Calculated properties

## low-cristobalite SiO2(101) carrying 4.9 single (Q³) SiOH groups per 100 Å², reaction Zn-O-H* + SiCl4 → Zn-O-SiCl3* + HCl (next cycle's ligand exchange; following O-H* + ZnMe2 → O-ZnMe* + CH4 and then O-ZnMe* + H2O → O-Zn(OH)* + CH4; the grafted Zn is bonded to one O and one OH of the surface), 1.63 nm² cell
HSE06-D3(BJ)//r2SCAN+rVV10 results
calculated energy gap of the unreacted thin slab including surface states: 6.74 eV
E_HOMO − E_vac of the slab before the reaction step: -8.38 eV
slab ε_LUMO referenced to the vacuum level (before reaction): -1.64 eV

## Si0.5Ge0.5(100)-2×1 with one H saturating the dangling bond of each dimer atom, etch step (*Si)GeH3 + *Ge-H → *Si + *Ge + GeH4(g) (GeH4 leaving, with a neighbour's H; once the site has reacted with 2 H2), at the Ge that starts bonded to H at 1.53, H at 1.53, H at 1.54 and Si at 2.40 Å, whose 2.40 Å bond breaks, 1.22 nm² cell
HSE06-D3(BJ)//r2SCAN+rVV10 results
remark: its k-points omit Γ, so the gap may be too wide; may include the relief of strain in an etched pit; one random arrangement of the alloy
calculated E_g (thin slab with surface states, after the step, any gaseous product desorbed): 1.02 eV
top of the slab's occupied states relative to vacuum at the end of the step, with any evolved gas removed: -5.34 eV
slab LUMO energy vs. vacuum after reaction, with any gas-phase product removed: -4.32 eV

## β-Si3N4(0001) with 6.0 NH2 and 6.0 NH per nm², reaction Ta-N-H* + BCl3 → Ta-N-BCl2* + HCl (next cycle's ligand exchange; following N-H* + TaCl5 → N-TaCl4* + HCl and then N-TaCl4* + NH3 → N-TaCl3(NH2)* + HCl and then N-TaCl3(NH2)* + NH3 → N-TaCl2(NH2)2* + HCl and then N-TaCl2(NH2)2* + NH3 → N-TaCl(NH2)3* + HCl and then N-TaCl(NH2)3* + NH3 → N-Ta(NH2)4* + HCl; the grafted Ta is bonded to one NH of the surface), 1.50 nm² cell
HSE06-D3(BJ)//r2SCAN+rVV10 results
calculated energy gap of the unreacted thin slab including surface states: 4.11 eV
E_HOMO − E_vac of the slab before the reaction step: -4.96 eV
slab ε_LUMO referenced to the vacuum level (before reaction): -0.85 eV
calculated post-reaction bandgap of the thin slab with surface states included and any volatile product desorbed: 3.79 eV
top of the slab's occupied states referenced to vacuum after the step once any gaseous product has left: -5.54 eV
E_LUMO of the reacted slab vs. vacuum (any gas-phase product removed): -1.75 eV

## hydroxylated monoclinic ZrO2(-111), with 4.5 bridging OH per nm², reaction O-H* + (O)2Zr(NEtMe)2* → (O)3Zr(NEtMe)* + HNEtMe (later ligand exchange; following O-H* + Zr(NEtMe)4 → O-Zr(NEtMe)3* + HNEtMe and then O-H* + O-Zr(NEtMe)3* → (O)2Zr(NEtMe)2* + HNEtMe; the grafted Zr is bonded to four O of the surface), 1.33 nm² cell
HSE06-D3(BJ)//r2SCAN+rVV10 results
remark: the initial surface has a lower form
calculated energy gap of the unreacted thin slab including surface states: 4.33 eV
E_HOMO − E_vac of the slab before the reaction step: -5.94 eV
slab ε_LUMO referenced to the vacuum level (before reaction): -1.61 eV

## H/Ge(110) at a coverage of one H on every top-layer Ge atom, etch step (*Ge)(*GeH)2Ge(OH) + H2O(g) → (*GeH)2Ge(OH)2 + *GeH (H2O breaking the Ge-Ge back bond), 1.36 nm² cell
HSE06-D3(BJ)//r2SCAN+rVV10 results
remark: its k-points omit Γ, so the gap may be too wide; the saddle covers only part of the step
calculated gap between the highest occupied and lowest unoccupied levels of the thin slab at the TS, including surface states: 2.30 eV

## Si(100)-2×1 fully terminated by H–Si–Si–H dimers, reaction Si-H* + Si3H8 → Si-SiH2(SiH3)* + SiH4 (ligand exchange on a hydrogen-ended surface), 1.18 nm² cell
r2SCAN+rVV10 results
remark: its k-points omit Γ, so the gap may be too wide
calculated energy gap of the unreacted thin slab including surface states: 1.69 eV
calculated gap between the highest occupied and lowest unoccupied levels of the thin slab at the transition state (surface states included): 1.68 eV
calculated post-reaction bandgap of the thin slab with surface states included and any volatile product desorbed: 1.69 eV

## hydroxylated α-Al2O3(0001), with 15.3 bridging OH per nm², reaction O-H* + (O)2WF4* → (O)3WF3* + HF (later ligand exchange; following O-H* + WF6 → O-WF5* + HF and then O-H* + O-WF5* → (O)2WF4* + HF; the grafted W is bonded to two O and one OH of the surface), 1.37 nm² cell
r2SCAN+rVV10 results
calculated energy gap of the unreacted thin slab including surface states: 3.21 eV
calculated post-reaction bandgap of the thin slab with surface states included and any volatile product desorbed: 3.46 eV